Q: What does r²SCAN+rVV10 give for single Rh atom on suspended 1H-MoS2 monolayer with a 21.8° 5-7 tilt grain boundary having Mo-Mo bonds (in its adsorbed configuration) (remark: this method missed its lab check)?
A: The absolute out-of-plane displacement from the sheet mid-plane is 1.31 angstrom.

Task: estimate the HSE06 result for a Ge_Hf center in HfSiO4 in #141 (global-minimum configuration found for each charge state) (remark: not checked against measurements).
Answer: ΔE^f (q = -2, EF = Ev, hydrostatic, ΔV/V0 = -1.5%) 249 meV, ΔE^f (q = -2, EF = Ev, hydrostatic, ΔV/V0 = +1.5%) -259 meV, formation energy at -2% (001) biaxial strain relative to the unstrained crystal, charge state -2, Fermi level at the valence band maximum 388 meV, formation energy at +2% (001) biaxial strain relative to the unstrained crystal, charge state -2, Fermi level at the valence band maximum -436 meV, change in defect formation energy at -1% strain under uniaxial stress along [100] for charge state -2, most favorable orientation, Fermi level at the VBM 92 meV and change in defect formation energy at +1% strain under uniaxial stress along [100] for charge state -2, most favorable orientation, Fermi level at the VBM -103 meV

Task: estimate the HSE06 result for interstitial O in a stack of monoclinic HfO2(010) between TiN(001) electrodes with 7.5 more O per nm² (2.4 Å inside the electrode from interface 1, 9.4×10¹³ per cm²) (remark: one site in one model; the defect moves or rebonds away from this site; includes a wider rearrangement of the stack; only its sign was checked against measurements).
Answer: Δφbn (positive if EWF rises) 0.02 eV

Q: What does ωB97M(2)//PBE0-D3(BJ) give for the gas-phase reaction Sn(guan)2 → Sn(guan) + guan (guan: N,N'-diisopropyl-2-dimethylamidoguanidinato) (remark: not checked against measurements)?
A: The bond strength as the dissociation enthalpy at T = 298 K is 305.9 kJ mol⁻¹.

Task: estimate the r2SCAN result for a N_Al center in wurtzite AlN in #186 (net magnetization 2 μB (q = -2), 1 μB (q = -3), metastable geometry for q = -3) (remark: such values missed their lab check).
Answer: free-to-bound emission linewidth at 0 K (hole capture in charge state -3) 0.53 eV

Q: What does ωB97M-V//ωB97X-D3(BJ) give for the gas-phase dissociation TaCl3(OEt)⁺ → TaCl3 + OEt⁺ (rearranged) (remark: not checked against measurements; a ground state's spin is unsure; spin-contaminated)?
A: The 0 K dissociation energy is 4.28 eV.

Task: estimate the rev-vdW-DF2 result for the band of the symmetric Ge-H stretch of GeH3 bonded to Ge (one mode per cell) at the reacting site before the step GeH3* → GeH* + H2(g) (at the two atoms of one dimer (Ge-GeH3 and Ge-H)) on Si(001)-2×1 with adsorbed H on all spectator sites (cell area 2.4 nm²).
Answer: mean bond distance of the stretching bonds 1.541 angstrom

Q: What does HSE06 on r²SCAN geometries give for an In atom (bonded to 6 O; 3.75 Å from the defect) at interstitial H (charge -1; as H on metal; nearest metals Ga at 1.5 Å, In at 2.3 Å, In at 2.9 Å, In at 3.1 Å and In at 3.3 Å) in a-In–Ga–Zn–O with cation ratio In:Ga:Zn = 2:1:1 (remark: such values missed their lab check, which had only other elements; a learned potential made the glass; usually not the lowest form at this charge; includes a lasting rearrangement of the glass)?
A: The indium-115 quadrupolar coupling C_Q is 201 MHz.